{"formula": "CoIn6Bi2", "sg": "P-62m", "case": "(10-10) surface, 6.9 Å film", "xc": "HSE06", "calculated band gap [eV]": 0.00}